DFT results

## bare TiN(100), tricarbonyl(trimethylenemethane)ruthenium adsorbed on a full inhibitor layer of benzotriazole (bound by benzotriazole → C6H4N3* + ½ H2; 5.0 per nm²), 1.78 nm² cell
transition-state theory on optB88-vdW//r²SCAN+rVV10 results
remark: not checked against measurements; with estimated vibrations
lg(k_des/s⁻¹), molecular desorption, T = 150 °C: 12.9

## Si(100)-(2×1) with H-Si-Si-H surface dimers (one H per dimer atom), bis(cyclopentadienyl)dihydridomolybdenum adsorbed, 1.18 nm² supercell
transition-state theory on HSE06-D3(BJ)//r²SCAN+rVV10 results
remark: not checked against measurements
lg(k_des/s⁻¹), molecular desorption, T = 150 °C: 10.7
lg(k_des/s⁻¹), molecular desorption, T = 250 °C: 11.9
lg(k_des/s⁻¹), molecular desorption, T = 350 °C: 12.7

## amorphous SiO2 with 4.1 OH per nm², tetrakis(ethylmethylamido)hafnium adsorbed on a full inhibitor layer of (dimethylamino)trimethylsilane (bound by SiMe3(NMe2) + H* → SiC3H9* + C2H7N; 2.8 per nm²), 1.45 nm² cell
transition-state theory on r²SCAN+rVV10 results
remark: not checked against measurements; one patch of a glass that a learned potential made; the slab has a lower form; with estimated vibrations
lg(k_des/s⁻¹), molecular desorption, T = 150 °C: 12.9

## bare Ru(0001), (cyclopentadienyl)tris(dimethylamido)hafnium adsorbed on a full inhibitor layer of pivalic acid (bound by tBuCOOH → C5H9O2* + ½ H2; 3.8 per nm²), 1.57 nm² cell
transition-state theory on optB88-vdW//r²SCAN+rVV10 results
remark: not checked against measurements; with estimated vibrations
lg(k_des/s⁻¹), molecular desorption, T = 150 °C: 10.6
lg(k_des/s⁻¹), molecular desorption, T = 250 °C: 12.2

## amorphous Al2O3 with 7.2 OH per nm², MoCl5 adsorbed on a full inhibitor layer of (dimethylamino)trimethylsilane (bound by SiMe3(NMe2) + H* → SiC3H9* + C2H7N; 2.7 per nm²), 1.11 nm² cell
transition-state theory on rev-vdW-DF2//r²SCAN+rVV10 results
remark: not checked against measurements; one patch of a glass that a learned potential made; the slab has a lower form; with estimated vibrations
lg(k_des/s⁻¹), molecular desorption, T = 250 °C: 12.3